First-principles data

formula, space group, case, method, remark, result
adlayer of acac on Al-terminated NiAl(100), -, "1.49 nm² cell, acac: acetylacetonate", r2SCAN+rVV10//rev-vdW-DF2, not checked against measurements, "mean formation energy per adsorbate (0.7 per nm², against CH4(g), H2O(g) and H2(g)) 2.18 eV; mean formation energy per adsorbate (1.3 per nm², against CH4(g), H2O(g) and H2(g)) 2.21 eV; mean formation energy per adsorbate (2.0 per nm², against CH4(g), H2O(g) and H2(g)) 2.24 eV; mean formation energy per adsorbate (2.7 per nm², against CH4(g), H2O(g) and H2(g)) 2.26 eV; mean formation energy per adsorbate (3.3 per nm², against CH4(g), H2O(g) and H2(g)) 2.63 eV"
ZB InP, -, "S-Cd pair (SP–CdIn), charge 0, atom: P with 1 Cd at 2.52 Å and 3 In at 2.53 to 2.54 Å, 2.5 Å from the defect", HSE06 ΔSCF on r2SCAN geometries, "such values missed their lab check, which had only other elements; one k-point can split like atoms by about 0.3 eV", core-level P 2p binding-energy shift (relative to the perfect crystal) -0.26 eV
transition state of the gas-phase abstraction MoH2(EtCp)2 + H → MoH2(cyclo[C(CHCH3)CHCHCHCH])(EtCp) + H2, -, on the doublet potential energy surface, ωB97X-D3(BJ), -, magnitude of the imaginary frequency 1400 cm-1; total Hirshfeld charge on the first reactant's atoms 0.02 e; net spin population on the first reactant's atoms 0.57
clean AlN(10-10) surface, -, "ordered monolayer of the alcohol C4H10O (R-OH → RO* + H*, R = butyl, H* on a surface anion), 2.59 molecules per square nanometre, with 2 in the computational cell", optB88-vdW on rev-vdW-DF2 geometries, not checked against measurements, "reaction energy per molecule (from the uncoated surface and the gas, negative if favourable) -3.66 eV"
N on O's site near the interface of Al2O3 on GaN(0001), -, "1.8 Å into the amorphous Al2O3 from interface 2, the N face, (000-1), of GaN against Al2O3, at a site bonded to 3 Al", TASK, one site in one model; the defect moves or rebonds away from this site; the same calculation in HSE06 missed its lab check, transition level above valence band of GaN (0/-1) 0.46 eV
A-La2O3, -, "Ge-F pair (GeLa–FO), charge +1, spin 1/2, on the O site with 6 La at a mean 2.73 Å, about Cs symmetry, nucleus: O with 1 Ge at 1.93 Å and 3 La at 2.50 to 2.58 Å, 1.93 Å from the atom with the most spin, mean of 2 alike", HSE06, this charge is never the stable one, principal ¹⁷O hyperfine value (smallest in size) -84.3 MHz; principal ¹⁷O hyperfine value (middle in size) -84.8 MHz; principal ¹⁷O hyperfine value (largest in size) -146 MHz; core-polarization part of the isotropic ¹⁷O hyperfine coupling 16.0 MHz
the gas-phase protolysis Rh(EtCp)(chd) + HI → Rh(chd)I + EtCpH, -, "EtCpH: 1-ethylcyclopentadiene, chd: 1,3-cyclohexadiene", r2SCAN-D4//ωB97X-D3(BJ), the same calculation in ωB97M-V missed its lab check on transition metals' reaction enthalpies, reaction enthalpy at 298 K 54.8 kJ/mol
wurtzite GaN, P6_3mc, "Pd replacing Ga (PdGa), charge -1, spin 1, about Cs symmetry, nucleus: Ga with 4 N at 1.90 to 1.96 Å, 3.24 Å from the atom with the most spin, mean of 2 alike", DD-PBE0 on HSE06 geometries, the isotropic part lacks core polarization, isotropic ⁶⁹Ga hyperfine coupling a -16.5 MHz; axial ⁶⁹Ga hyperfine coupling b (A∥ = a + 2b) 0.53 MHz
"F2 adsorbed on bare TiN(111), ending in Ti", -, "coverage 1.08 per nm², reacted: split into 2 × F (on Ti), 1 F-F bond opened", rev-vdW-DF2, the same calculation in r2SCAN+rVV10 missed its lab check; the program warned about an electronic state, reactive adsorption energy from the gas (negative if exothermic) -10.86 eV
α-quartz GeO2, -, "P-N pair (PGe–NO), charge 0, C1 symmetry, local vibrational mode: the 5th highest of 7, in a phonon gap", r2SCAN, -, "share of the mode's kinetic energy (on an O 1.58 Å from the defect's P, the highest in share of 3 such) 0.33; share of the mode's kinetic energy (on the defect's P) 0.15; share of the mode's kinetic energy (on the defect's N) 0.13; share of the mode's kinetic energy (on an O 1.58 Å from the defect's P, the 2nd highest in share of 3 such) 0.09; share of the mode's kinetic energy (on an O 1.58 Å from the defect's P, the 3rd highest in share of 3 such) 0.07; share of the mode's kinetic energy (on a Ge 1.75 Å from the defect's N) 0.04"
"reconstructed hydroxylated tetragonal SrTiO3(001), SrO-terminated, with OH bridging two Sr and lattice OH, after replacing 1.7 OH per nm² by Cl", -, cell area 1.21 nm², rev-vdW-DF2//r2SCAN+rVV10, -, shift of the vacuum level from the unmodified surface (against the potential deep in the slab) 1.36 eV
clean (0001) face of Al2O3 in the alpha phase, -, "N atom (bonded to 2 C and Ta, and to Al of the surface; N-C 1.49 Å, N-Ta 2.22 Å, N-surface Al 1.99 Å) of intact adsorbed Ta(NMe2)5, 0.73 nm⁻² coverage", r2SCAN ΔSCF on r2SCAN+rVV10 geometries, "not checked against measurements; partly dissociated, with a bond stretched by over 18%; at best metastable, as a reacted form is lower", "core-level N 1s binding-energy shift (relative to N bonded to 2 C and Ta in gaseous Ta(NMe2)5, a mean over 5 such atoms) 1.39 eV; initial-state part of the N 1s shift (relative to N bonded to 2 C and Ta in gaseous Ta(NMe2)5, a mean over 5 such atoms) 2.04 eV; final-state (screening) part of the N 1s shift (relative to N bonded to 2 C and Ta in gaseous Ta(NMe2)5, a mean over 5 such atoms) -0.65 eV"